DFT results

1. ZrNi3Ga2 (space group P6/mmm): r2SCAN meta-GGA crystallographic density Dx 8.13 g cm⁻³, energy relative to competing phases 97 meV/atom, atomization energy per atom 4.65 eV per atom, DOS(EF) 0.56 per eV per atom
2. rhombohedral Al4C3 (space group R-3m, rhombohedral): r2SCAN meta-GGA crystallographic density Dx 2.98 g cm⁻³, energy relative to competing phases -220 meV/atom, atomization energy per atom 5.54 eV per atom [expt.: density = 2.99 g/cm³ (hexagonal)]
3. AgZnGaTe3 (space group C2221, orthorhombic): r²SCAN+rVV10 crystallographic density Dx 5.89 g cm⁻³, energy relative to competing phases 8 meV/atom, atomization energy per atom 2.94 eV per atom
4. ScAlN2 (space group Pmc21, orthorhombic): r2SCAN meta-GGA crystallographic density Dx 3.42 g cm⁻³, energy relative to competing phases 197 meV/atom, atomization energy per atom 6.01 eV per atom